{"compound": "chalcopyrite CdGeAs₂", "method": "r²SCAN+rVV10", "Cd c-axis RMS displacement at 298 K [Å]": 0.134, "rms thermal displacement of Cd atoms normal to the c axis at 298 K [Å]": 0.127, "Ge c-axis RMS displacement at 298 K [Å]": 0.094, "rms thermal displacement of Ge atoms normal to the c axis at 298 K [Å]": 0.098, "As c-axis RMS displacement at 298 K [Å]": 0.107, "rms thermal displacement of As atoms normal to the c axis at 298 K [Å]": 0.100}
{"compound": "carlfriesite (CaTe₃O₈)", "method": "r2SCAN meta-GGA", "RMS atomic displacement (O, a axis, 298 K) [Å]": 0.095, "r.m.s. amplitude of vibration of oxygen parallel to the b axis at 298 K [Å]": 0.086, "O c-axis RMS displacement at 298 K [Å]": 0.087}
{"compound": "tetragonal SrRh₂Ge₂", "space_group": "#139", "method": "r2SCAN meta-GGA", "Sr c-axis RMS displacement at 298 K [Å]": 0.087, "rms thermal displacement of Sr atoms normal to the c axis at 298 K [Å]": 0.086, "Rh c-axis RMS displacement at 298 K [Å]": 0.082, "rms thermal displacement of Rh atoms normal to the c axis at 298 K [Å]": 0.065, "Ge c-axis RMS displacement at 298 K [Å]": 0.088, "rms thermal displacement of Ge atoms normal to the c axis at 298 K [Å]": 0.071}
{"compound": "tetragonal ZnGeP₂", "space_group": "#115", "method": "r2SCAN meta-GGA", "Zn c-axis RMS displacement at 298 K [Å]": 0.091, "rms thermal displacement of Zn atoms normal to the c axis at 298 K [Å]": 0.092, "Ge c-axis RMS displacement at 298 K [Å]": 0.080, "rms thermal displacement of Ge atoms normal to the c axis at 298 K [Å]": 0.078, "P c-axis RMS displacement at 298 K [Å]": 0.079, "rms thermal displacement of P atoms normal to the c axis at 298 K [Å]": 0.080}
{"compound": "monoclinic MgRuO₄", "space_group": "#13", "method": "r2SCAN meta-GGA", "RMS atomic displacement (Mg, a axis, 298 K) [Å]": 0.077, "r.m.s. amplitude of vibration of magnesium parallel to the b axis at 298 K [Å]": 0.080, "Mg c-axis RMS displacement at 298 K [Å]": 0.072, "RMS atomic displacement (Ru, a axis, 298 K) [Å]": 0.063, "r.m.s. amplitude of vibration of ruthenium parallel to the b axis at 298 K [Å]": 0.057, "Ru c-axis RMS displacement at 298 K [Å]": 0.054}
{"compound": "orthorhombic LiLa₂HO₃", "space_group": "#71", "method": "r2SCAN meta-GGA", "RMS atomic displacement (Li, a axis, 298 K) [Å]": 0.086, "r.m.s. amplitude of vibration of lithium parallel to the b axis at 298 K [Å]": 0.078, "Li c-axis RMS displacement at 298 K [Å]": 0.200, "RMS atomic displacement (La, a axis, 298 K) [Å]": 0.069, "r.m.s. amplitude of vibration of lanthanum parallel to the b axis at 298 K [Å]": 0.075, "La c-axis RMS displacement at 298 K [Å]": 0.062}
{"compound": "Mg3MnN4", "space_group": "Pmn21", "method": "r2SCAN meta-GGA", "RMS atomic displacement (Mg, a axis, 298 K) [Å]": 0.079, "r.m.s. amplitude of vibration of magnesium parallel to the b axis at 298 K [Å]": 0.078, "Mg c-axis RMS displacement at 298 K [Å]": 0.091, "RMS atomic displacement (Mn, a axis, 298 K) [Å]": 0.060, "r.m.s. amplitude of vibration of manganese parallel to the b axis at 298 K [Å]": 0.059, "Mn c-axis RMS displacement at 298 K [Å]": 0.062}
{"compound": "tetragonal Zn₂SnGeN₄", "space_group": "#82", "method": "r2SCAN meta-GGA", "Zn c-axis RMS displacement at 298 K [Å]": 0.075, "rms thermal displacement of Zn atoms normal to the c axis at 298 K [Å]": 0.072, "Sn c-axis RMS displacement at 298 K [Å]": 0.059, "rms thermal displacement of Sn atoms normal to the c axis at 298 K [Å]": 0.061, "Ge c-axis RMS displacement at 298 K [Å]": 0.056, "rms thermal displacement of Ge atoms normal to the c axis at 298 K [Å]": 0.058}
{"compound": "monoclinic BaAgBiS₃", "space_group": "#11", "method": "r²SCAN+rVV10", "RMS atomic displacement (Bi, a axis, 298 K) [Å]": 0.117, "r.m.s. amplitude of vibration of bismuth parallel to the b axis at 298 K [Å]": 0.109, "Bi c-axis RMS displacement at 298 K [Å]": 0.120, "RMS atomic displacement (S, a axis, 298 K) [Å]": 0.114, "r.m.s. amplitude of vibration of sulfur parallel to the b axis at 298 K [Å]": 0.103, "S c-axis RMS displacement at 298 K [Å]": 0.107}
{"compound": "monoclinic Pt₂AuS₄", "space_group": "#10", "method": "r2SCAN meta-GGA", "RMS atomic displacement (Pt, a axis, 298 K) [Å]": 0.073, "r.m.s. amplitude of vibration of platinum parallel to the b axis at 298 K [Å]": 0.068, "Pt c-axis RMS displacement at 298 K [Å]": 0.070, "RMS atomic displacement (Au, a axis, 298 K) [Å]": 0.119, "r.m.s. amplitude of vibration of gold parallel to the b axis at 298 K [Å]": 0.171, "Au c-axis RMS displacement at 298 K [Å]": 0.117}
{"compound": "orthorhombic UMoO₅", "space_group": "#54", "method": "r²SCAN+U", "RMS atomic displacement (O, a axis, 298 K) [Å]": 0.097, "r.m.s. amplitude of vibration of oxygen parallel to the b axis at 298 K [Å]": 0.097, "O c-axis RMS displacement at 298 K [Å]": 0.093}
{"compound": "Ho(SeO3)F", "space_group": "P21/c", "method": "r2SCAN meta-GGA", "RMS atomic displacement (Ho, a axis, 298 K) [Å]": 0.068, "r.m.s. amplitude of vibration of holmium parallel to the b axis at 298 K [Å]": 0.074, "Ho c-axis RMS displacement at 298 K [Å]": 0.072, "RMS atomic displacement (Se, a axis, 298 K) [Å]": 0.068, "r.m.s. amplitude of vibration of selenium parallel to the b axis at 298 K [Å]": 0.074, "Se c-axis RMS displacement at 298 K [Å]": 0.081}
{"compound": "monoclinic Sr₂SnIrO₆", "space_group": "#14", "method": "r2SCAN meta-GGA", "RMS atomic displacement (Sr, a axis, 298 K) [Å]": 0.081, "r.m.s. amplitude of vibration of strontium parallel to the b axis at 298 K [Å]": 0.084, "Sr c-axis RMS displacement at 298 K [Å]": 0.081, "RMS atomic displacement (Sn, a axis, 298 K) [Å]": 0.056, "r.m.s. amplitude of vibration of tin parallel to the b axis at 298 K [Å]": 0.056, "Sn c-axis RMS displacement at 298 K [Å]": 0.056}
{"compound": "rhombohedral RbSmS₂", "space_group": "#166", "method": "r²SCAN+rVV10", "Rb c-axis RMS displacement at 298 K [Å]": 0.109, "rms thermal displacement of Rb atoms normal to the c axis at 298 K [Å]": 0.129, "Sm c-axis RMS displacement at 298 K [Å]": 0.096, "rms thermal displacement of Sm atoms normal to the c axis at 298 K [Å]": 0.083, "S c-axis RMS displacement at 298 K [Å]": 0.095, "rms thermal displacement of S atoms normal to the c axis at 298 K [Å]": 0.093}
{"compound": "monoclinic CuGeO₃", "space_group": "#14", "method": "r2SCAN meta-GGA", "RMS atomic displacement (O, a axis, 298 K) [Å]": 0.074, "r.m.s. amplitude of vibration of oxygen parallel to the b axis at 298 K [Å]": 0.079, "O c-axis RMS displacement at 298 K [Å]": 0.074}
{"compound": "hexagonal Sr₅Ir₃O₁₂", "space_group": "#189", "method": "r2SCAN meta-GGA", "Sr c-axis RMS displacement at 298 K [Å]": 0.068, "rms thermal displacement of Sr atoms normal to the c axis at 298 K [Å]": 0.080, "Ir c-axis RMS displacement at 298 K [Å]": 0.052, "rms thermal displacement of Ir atoms normal to the c axis at 298 K [Å]": 0.060, "O c-axis RMS displacement at 298 K [Å]": 0.074, "rms thermal displacement of O atoms normal to the c axis at 298 K [Å]": 0.079}
{"compound": "orthorhombic BeSnN₂", "space_group": "#33", "method": "r2SCAN meta-GGA", "RMS atomic displacement (N, a axis, 298 K) [Å]": 0.065, "r.m.s. amplitude of vibration of nitrogen parallel to the b axis at 298 K [Å]": 0.064, "N c-axis RMS displacement at 298 K [Å]": 0.064}
{"compound": "anatase TiO2", "space_group": "I41/amd", "method": "r2SCAN meta-GGA", "Ti c-axis RMS displacement at 298 K [Å]": 0.070, "rms thermal displacement of Ti atoms normal to the c axis at 298 K [Å]": 0.070, "O c-axis RMS displacement at 298 K [Å]": 0.072, "rms thermal displacement of O atoms normal to the c axis at 298 K [Å]": 0.086}
{"compound": "monoclinic Ba₃Mg₂Sb₄", "space_group": "#12", "method": "r²SCAN+rVV10", "RMS atomic displacement (Sb, a axis, 298 K) [Å]": 0.106, "r.m.s. amplitude of vibration of antimony parallel to the b axis at 298 K [Å]": 0.113, "Sb c-axis RMS displacement at 298 K [Å]": 0.107}
{"compound": "M'-type YbTaO₄", "method": "r2SCAN meta-GGA", "RMS atomic displacement (Yb, a axis, 298 K) [Å]": 0.060, "r.m.s. amplitude of vibration of ytterbium parallel to the b axis at 298 K [Å]": 0.065, "Yb c-axis RMS displacement at 298 K [Å]": 0.061, "RMS atomic displacement (Ta, a axis, 298 K) [Å]": 0.056, "r.m.s. amplitude of vibration of tantalum parallel to the b axis at 298 K [Å]": 0.059, "Ta c-axis RMS displacement at 298 K [Å]": 0.053}
{"compound": "orthorhombic MnFeB₃", "space_group": "#63", "method": "r2SCAN meta-GGA", "RMS atomic displacement (B, a axis, 298 K) [Å]": 0.068, "r.m.s. amplitude of vibration of boron parallel to the b axis at 298 K [Å]": 0.061, "B c-axis RMS displacement at 298 K [Å]": 0.057}
{"compound": "tetragonal BaScS₂F", "space_group": "#123", "method": "r2SCAN meta-GGA", "F c-axis RMS displacement at 298 K [Å]": 0.072, "rms thermal displacement of F atoms normal to the c axis at 298 K [Å]": 0.149}
{"compound": "Mg2SnGeP4", "space_group": "I-4", "method": "r2SCAN meta-GGA", "P c-axis RMS displacement at 298 K [Å]": 0.097, "rms thermal displacement of P atoms normal to the c axis at 298 K [Å]": 0.093}
{"compound": "MnNbO3", "space_group": "P-1", "method": "r²SCAN+U", "RMS atomic displacement (O, a axis, 298 K) [Å]": 0.078, "r.m.s. amplitude of vibration of oxygen parallel to the b axis at 298 K [Å]": 0.079, "O c-axis RMS displacement at 298 K [Å]": 0.084}
{"compound": "trigonal Mg₂Al₂Te₂Se₃", "space_group": "#164", "method": "r²SCAN+rVV10", "Se c-axis RMS displacement at 298 K [Å]": 0.108, "rms thermal displacement of Se atoms normal to the c axis at 298 K [Å]": 0.115}
{"compound": "hexagonal Li₂O₂", "space_group": "#194", "method": "r2SCAN meta-GGA", "Li c-axis RMS displacement at 298 K [Å]": 0.109, "rms thermal displacement of Li atoms normal to the c axis at 298 K [Å]": 0.105, "O c-axis RMS displacement at 298 K [Å]": 0.084, "rms thermal displacement of O atoms normal to the c axis at 298 K [Å]": 0.086}
{"compound": "monoclinic Na₂Ca(SO₄)₂", "space_group": "#15", "method": "r2SCAN meta-GGA", "RMS atomic displacement (S, a axis, 298 K) [Å]": 0.095, "r.m.s. amplitude of vibration of sulfur parallel to the b axis at 298 K [Å]": 0.086, "S c-axis RMS displacement at 298 K [Å]": 0.095, "RMS atomic displacement (O, a axis, 298 K) [Å]": 0.128, "r.m.s. amplitude of vibration of oxygen parallel to the b axis at 298 K [Å]": 0.116, "O c-axis RMS displacement at 298 K [Å]": 0.129}
{"compound": "orthorhombic Nd₃GaO₆", "space_group": "#36", "method": "r2SCAN meta-GGA", "RMS atomic displacement (Nd, a axis, 298 K) [Å]": 0.068, "r.m.s. amplitude of vibration of neodymium parallel to the b axis at 298 K [Å]": 0.069, "Nd c-axis RMS displacement at 298 K [Å]": 0.067, "RMS atomic displacement (Ga, a axis, 298 K) [Å]": 0.076, "r.m.s. amplitude of vibration of gallium parallel to the b axis at 298 K [Å]": 0.069, "Ga c-axis RMS displacement at 298 K [Å]": 0.061}
{"compound": "hexagonal YScO₃", "space_group": "#185", "method": "r2SCAN meta-GGA", "Y c-axis RMS displacement at 298 K [Å]": 0.071, "rms thermal displacement of Y atoms normal to the c axis at 298 K [Å]": 0.060, "Sc c-axis RMS displacement at 298 K [Å]": 0.060, "rms thermal displacement of Sc atoms normal to the c axis at 298 K [Å]": 0.064, "O c-axis RMS displacement at 298 K [Å]": 0.074, "rms thermal displacement of O atoms normal to the c axis at 298 K [Å]": 0.074}
{"compound": "orthorhombic Mn₃B₄", "space_group": "#71", "method": "r2SCAN meta-GGA", "RMS atomic displacement (Mn, a axis, 298 K) [Å]": 0.053, "r.m.s. amplitude of vibration of manganese parallel to the b axis at 298 K [Å]": 0.053, "Mn c-axis RMS displacement at 298 K [Å]": 0.052, "RMS atomic displacement (B, a axis, 298 K) [Å]": 0.057, "r.m.s. amplitude of vibration of boron parallel to the b axis at 298 K [Å]": 0.066, "B c-axis RMS displacement at 298 K [Å]": 0.061}
{"compound": "Ta2Pt3S8", "space_group": "Pbam", "method": "r2SCAN meta-GGA", "RMS atomic displacement (Pt, a axis, 298 K) [Å]": 0.086, "r.m.s. amplitude of vibration of platinum parallel to the b axis at 298 K [Å]": 0.086, "Pt c-axis RMS displacement at 298 K [Å]": 0.083, "RMS atomic displacement (Ta, a axis, 298 K) [Å]": 0.079, "r.m.s. amplitude of vibration of tantalum parallel to the b axis at 298 K [Å]": 0.081, "Ta c-axis RMS displacement at 298 K [Å]": 0.072}
{"compound": "Rb2MgTe2", "space_group": "Ibam", "method": "r²SCAN+rVV10", "RMS atomic displacement (Rb, a axis, 298 K) [Å]": 0.183, "r.m.s. amplitude of vibration of rubidium parallel to the b axis at 298 K [Å]": 0.176, "Rb c-axis RMS displacement at 298 K [Å]": 0.173, "RMS atomic displacement (Mg, a axis, 298 K) [Å]": 0.149, "r.m.s. amplitude of vibration of magnesium parallel to the b axis at 298 K [Å]": 0.153, "Mg c-axis RMS displacement at 298 K [Å]": 0.134}